{"formula": "S8SnTaW2", "case": "S-site P (next to 3 W) in a sheet, 1 out of 32", "xc": "r²SCAN", "work function [eV]": 5.96}
{"formula": "monoclinic Ag2O4SiZn", "sg": "Pc, monoclinic", "case": "Si-site Ni, 1 out of 4", "xc": "r²SCAN", "substitution energy [eV]": 7.85}
{"formula": "(110) tetragonal Nb4RhTa3 surface", "sg": "P4/mmm, tetragonal", "case": "11.5 Å thick film", "xc": "r²SCAN", "density of states within about 0.2 eV of the Fermi level [states/eV per atom]": 1.091}
{"formula": "(100) tetragonal Pd6SiZn surface", "sg": "I4/mmm, tetragonal", "case": "6.1 Å thick film", "xc": "HSE03", "work function [eV]": 5.02}
{"formula": "tetragonal CoHfIn5", "sg": "P4/mmm, tetragonal", "case": "neutral Co vacancy, 28-atom simulation cell, with respect to the elemental phases", "xc": "GGA-PBEsol", "formation energy [eV]": 0.31}
{"formula": "(100) tetragonal Ag2LaZn2 surface", "sg": "I4/mmm, tetragonal", "case": "8.5 Å thick film", "xc": "r²SCAN", "remark": "doubtful", "density of states within about 0.2 eV of the Fermi level [states/eV per atom]": 0.583}
{"formula": "cubic IrO2", "sg": "Pa-3, cubic", "case": "O-site P, 1 out of 16", "xc": "GGA-PBEsol", "substitution energy [eV]": 1.84}
{"formula": "monoclinic Mo2S5Se5W3", "sg": "Cm, monoclinic", "case": "neutral S on the Se site (site 2 of 5), 30 atoms per supercell", "xc": "revM11", "computed widest gap near the Fermi level [eV]": 5.582, "computed gap between filled and empty levels [eV]": 5.582}
{"formula": "trigonal AlAsGa5N5", "sg": "P3, trigonal", "xc": "GGA-PBEsol", "elastic constant C13 [GPa]": 81.02, "elastic constant C33 [GPa]": 322.2, "elastic constant C44 [GPa]": 74.95, "median energy of the optical transitions [eV]": 5.902, "Poisson's ratio (Hill average)": 0.264, "Vickers hardness (empirical estimate) [GPa]": 13.28}
{"formula": "orthorhombic NiRh4Sb3Sr2", "sg": "C222, orthorhombic", "case": "Rh-site Ag (site 2 of 3), 1 out of 12", "xc": "GGA-PBEsol", "substitution energy [eV]": 1.11}
{"formula": "(11-20) trigonal CHf2N4 surface", "sg": "P-3m1, trigonal", "case": "5.3 Å thick film", "xc": "GGA-PBEsol", "electron affinity [eV]": 3.31}
{"formula": "(010) monoclinic Al2GaInP2Sb2 surface", "sg": "Cm, monoclinic", "case": "8.3 Å thick film", "xc": "HSE06@PBE", "electron affinity [eV]": 3.50}
{"formula": "ZnO", "sg": "Pnma", "case": "(100) surface, 14.2 Å film", "xc": "r²SCAN-L", "remark": "doubtful: it includes the strain energy of another functional's geometry", "surface energy [J/m²]": 0.80}
{"formula": "orthorhombic OSiSr3", "sg": "Imma, orthorhombic", "xc": "r²SCAN", "hole mass (harmonic mean over directions) [m_e]": 0.138}
{"formula": "(100) tetragonal CuInSn surface", "sg": "P4/nmm, tetragonal", "case": "6.7 Å thick film", "xc": "LDA", "remark": "doubtful", "density of states within about 0.2 eV of the Fermi level [states/eV per atom]": 0.581}
{"formula": "trigonal CdMgSe3Zn", "sg": "P3m1, trigonal", "case": "neutral Zn vacancy, 54 atoms per supercell", "xc": "r²SCAN+D3(BJ)-ATM", "remark": "doubtful: the moment doesn't fit the electron count, so bands are partly filled on this k-mesh", "net spin moment of the cell [μB]": 1.209, "largest spin moment on one atom [μB]": 0.184}
{"formula": "(11-20) trigonal F6SrVZn surface", "sg": "P312, trigonal", "case": "5.4 Å thick film", "xc": "HSE06", "mean distance to the nearest neighbour [Å]": 2.010, "distance between the film's outermost nuclei [Å]": 4.396, "shortest distance between two atoms [Å]": 1.866}
{"formula": "tetragonal NiPtTiZn", "sg": "I-4m2, tetragonal", "case": "Ti-site Hf, 1 out of 8", "xc": "r²SCAN+SOC", "density of states within about 0.4 eV of the Fermi level [states/eV per atom]": 0.553}
{"formula": "HgGa2Se2", "case": "(010) film, about 9 Å thick ({11-20} on the underlying hexagonal axes)", "xc": "GGA-PBEsol", "electron affinity [eV]": 4.17}
{"formula": "orthorhombic IrMoRe2Ta4", "sg": "Pmmm, orthorhombic", "xc": "HSE06", "computed band gap [eV]": 0.00}
{"formula": "orthorhombic Pb4SSe3", "sg": "Imm2, orthorhombic", "case": "Pb-site Ga (site 2 of 3), 1 out of 16", "xc": "GGA-PBEsol", "lattice constant a [Å]": 6.010, "lattice constant b [Å]": 12.02, "lattice constant c [Å]": 6.068, "mean distance from the doped site to its 6 nearest neighbours [Å]": 2.902, "change in volume per atom [%]": -1.331}
{"formula": "(001) monoclinic MgZn2 surface", "sg": "C2/c, monoclinic", "case": "9.7 Å thick film", "xc": "GGA-PBEsol", "density of states within about 0.2 eV of the Fermi level [states/eV per atom]": 0.284}
{"formula": "(10-10) hexagonal Ca3GeIn3Pd2 surface", "sg": "P-62m, hexagonal", "case": "13.1 Å thick film", "xc": "HSE06", "work function [eV]": 3.07}
{"formula": "(110) tetragonal GeSi3VW surface", "sg": "P4mm, tetragonal", "case": "11.3 Å thick film", "xc": "r²SCAN", "density of states within about 0.2 eV of the Fermi level [states/eV per atom]": 0.573}